formula; symmetry; method; remark; result
Sc₁₂MgCo₆; Im-3, cubic; r2SCAN; -; net magnetization 0.0 Bohr magnetons per atom
ordered SrCu₂Sb₀.₅As₁.₅; P-4m2, tetragonal; r2SCAN; -; bulk modulus B 79 GPa
C15H9BrN2O3S; P-1; r2SCAN+rVV10; -; atomic volume 11 A^3/atom
Hf₃Zr₃MnSn₂; P-62m, hexagonal; r2SCAN; -; "Drude plasma frequency 2.80 eV; rms Fermi velocity ⟨v_F²⟩^(1/2) 2.82 ×10⁵ m/s; λ × ρ0 19.3 ×10⁻¹⁶ Ω m²; lowest free-carrier plasma energy 1.65 eV; ħω_p (max) 4.26 eV; ρλ along the most favorable axis 8.90 ×10⁻¹⁶ Ω m²"
C₆H₉ClN₂O₆S; P2₁, monoclinic; r2SCAN+rVV10 shifted to the HSE06 gap; -; "refractive index extrapolated to infinite wavelength 1.72; optical dielectric constant 2.96; real refractive index (589 nm) 1.75; long-wavelength Δn 0.133; refractive-index anisotropy at 589 nm 0.152; Abbe value 32"
Tb₂FeC₄; Ibam, orthorhombic; r2SCAN; -; (ρλ)_max (worst transport axis) 552 ×10⁻¹⁶ Ω m²
Ir₃Zn₂Ga; Cmmm, orthorhombic; r2SCAN; -; atomic volume 14 A^3/atom
Ca₂RhGa₃; P6₃/mmc, hexagonal; r2SCAN; -; "electric field gradient Vzz at Ga -8.13 ×10²¹ V/m²; Ga quadrupolar asymmetry parameter ηQ 0.00; Ga NQCC (absolute value) 33.6 MHz; frequency of the uppermost Ga NQR line 16.8 MHz"
ZrCuAl; Imm2; r2SCAN; -; "interband part of Im ε(ω) at a photon energy of 3 eV 11; interband part of Im ε(ω) at a photon energy of 5 eV 12"
Cs2InBi2; C2/m; r2SCAN+rVV10; -; "mean Bader basin volume V_Bader of Cs 40.9 Å3; mean Bader basin volume V_Bader of In 31.4 Å3; mean Bader basin volume V_Bader of Bi 48.9 Å3"
Rb3Pu3SnSe8; R-3m; HSE06; -; calculated Eg (direct) 0.05 eV
UZr₃N₄; P2/c, monoclinic; r2SCAN; -; "2p orbital population per N atom (occupied states) 4.0; occupied N 2p band center relative to the Fermi level -4.94 eV"
Ti₂NbSi₂; P4/mbm, tetragonal; r2SCAN; -; "Drude plasma frequency 3.43 eV; rms Fermi velocity ⟨v_F²⟩^(1/2) 3.92 ×10⁵ m/s; λ × ρ0 17.4 ×10⁻¹⁶ Ω m²; lowest free-carrier plasma energy 3.20 eV; ħω_p (max) 3.84 eV; ρλ along the most favorable axis 13.3 ×10⁻¹⁶ Ω m²"
AgPbZnCl₅; C2/c, monoclinic; r2SCAN+rVV10; -; "Zn NQCC (absolute value) 5.72 MHz; frequency of the uppermost Zn NQR line 1.72 MHz"
Sc₈SiTe₄Se₃; R-3m, rhombohedral; r2SCAN; -; density of states at the Fermi energy 0.51 per eV per atom
RbBe2MnCl8; P-1; r2SCAN+U+rVV10; -; "splitting between the top valence band and the next same-spin band 0.18 eV; energy distance to the opposite-spin VBM 0.19 eV"
Sr₂FeHfO₆; P4/mmm, tetragonal; r2SCAN+U; metallic, and in good metals electrons carry most of the heat; "Pugh's ratio B/G 1.63; longitudinal speed of sound 6.80 km/s; transverse elastic wave velocity vt 3.95 km/s; average sound velocity 4.38 km/s; θD 558 K; amorphous limit of the lattice thermal conductivity 1.5 W/mK"
Cs₂W₃O₉(TeO₃); P6₃, hexagonal; r2SCAN; -; "m*_DOS (electrons) 9.3 m_e; effective density of states at the conduction band edge at 300 K 7.2e+20 per cm³; energy separation to the next conduction band 0.00 eV; mh 8.5 m_e; mh* (DOS) 11 m_e; effective valence band density of states (300 K) 8.9e+20 per cm³"
CsGa(SeO₄)₂; P-3, trigonal; r2SCAN; -; "Ga NQCC (absolute value) 1.74 MHz; frequency of the uppermost Ga NQR line 0.872 MHz; electric field gradient Vzz at Se -6.72 ×10²¹ V/m²; Se quadrupolar asymmetry parameter ηQ 0.00"
Ti₂NiSi₂; P4/mbm, tetragonal; HSE06; -; calculated band gap Eg 0.0 eV
HfRuIrIn; F-43m; r2SCAN; -; "real part of the dielectric constant at a wavelength of 633 nm 5.2; imaginary part of the relative permittivity at 633 nm 26"
Hf₃Co₂Pd; P4/mmm, tetragonal; r2SCAN; -; "absolute local spin moment on Hf including SOC 0.12 μ_B; absolute local spin moment on Co including SOC 1.49 μ_B"
DyRu2Ge2; I4/mmm; r2SCAN; -; "4p orbital population per Ge atom (occupied states) 2.8; occupied Ge 4p band center relative to the Fermi level -3.58 eV"
RbPuOsO₆; Imma, orthorhombic; HSE06; -; calculated band gap Eg 0.6 eV